DFT results

Crystal & Symmetry & Theory & Wavelength at the reflectance minimum [nm] & Reflectivity at the dip wavelength [%] \\
\hline
intermetallic FeAgZn$_{4}$ & P4/mmm & r²SCAN & 500 & 57 \\
intermetallic Ca$_{2}$MgAu$_{4}$Sn$_{3}$ & P-4m2 & r²SCAN & 540 & 49 \\
ZrRhPdCu & F-43m & r²SCAN & 520 & 49 \\
Sr2RhBiN & P4/mmm & r²SCAN+rVV10 & 740 & 44 \\
BaPdPtAl & R3m & r²SCAN & 470 & 42 \\
intermetallic Sc$_{5}$RhAg$_{4}$ & P4/mmm & r²SCAN & 510 & 31 \\
LaY3Se4 & Pm-3m & r²SCAN+rVV10 & 390 & 6 \\
intermetallic SrPt$_{2}$Bi$_{4}$ & P4$_{2}$/mnm & r²SCAN+rVV10 & 420 & 48 \\
hafnium selenide (Hf$_{2}$Se$_{3}$) & C2/m & r²SCAN & 490 & 21 \\
intermetallic Sr$_{2}$PtSn$_{3}$ & Fmmm & r²SCAN & 420 & 42 \\
CeRhAsN & P4/nmm & r²SCAN & 460 & 38 \\
Ba2InO4 & I4/mmm & r²SCAN & 430 & 4 \\
intermetallic HfFeCo & Imma & r²SCAN & 400 & 53 \\
Sc3CuAu2 & P4/mmm & r²SCAN & 500 & 25 \\
lanthanum palladium germanide (LaPd$_{3}$Ge) & Cmcm & r²SCAN & 510 & 46 \\
Ti3RuCu2 & P4/mmm & r²SCAN & 440 & 45 \\
vanadium manganese silicide (V$_{4}$Mn$_{5}$Si) & P4/mmm & r²SCAN & 480 & 47 \\
Ba2CaPt2 & P4/mbm & r²SCAN & 630 & 35 \\
intermetallic Y$_{3}$RhGa$_{3}$Sn$_{2}$ & P-62m & r²SCAN & 430 & 48 \\
strontium platinum silicide (SrPtSi) & P2$_{1}$3 & r²SCAN & 520 & 46 \\
intermetallic BaCu$_{5}$In & I-4m2 & r²SCAN & 480 & 48 \\
lithium strontium mercury antimonide (Li$_{3}$Sr$_{2}$HgSb$_{4}$) & P-4m2 & r²SCAN+rVV10 & 610 & 31 \\
intermetallic Y$_{2}$Ni & Pnma & r²SCAN & 440 & 43 \\
yttrium ruthenium indium boride (Y$_{2}$Ru$_{5}$InB$_{2}$) & P4/mbm & r²SCAN & 520 & 37 \\
ScHfNiCu & F-43m & r²SCAN & 390 & 32 \\
intermetallic Ba$_{2}$AgZn$_{3}$ & Cm & r²SCAN & 700 & 55 \\
NbV6Mo5 & Cmmm & r²SCAN & 420 & 55 \\
intermetallic Mg$_{5}$AuZn$_{4}$ & P4/mmm & r²SCAN & 470 & 78 \\
intermetallic Hf$_{2}$NiRh$_{5}$ & Pbam & r²SCAN & 560 & 40 \\
nickel platinum selenide (Ni$_{2}$PtSe$_{4}$) & Fd-3m & r²SCAN & 480 & 43 \\
Ca3Cu2Zn2Si4 & Immm & r²SCAN & 540 & 35 \\
neptunium selenide (Np$_{3}$Se$_{4}$) & I-43d & r²SCAN & 490 & 24 \\